ωB97X-D3(BJ) run on gaseous SbH2(tBu)⁻, doublet, anion of: (tert-butyl)dihydridoantimony (remark: the ion is at best metastable) finished: maximum Hirshfeld spin population on a single terminal H atom bonded to the central Sb = 0.13, Hirshfeld spin population on the tert-butyl ligand = 0.33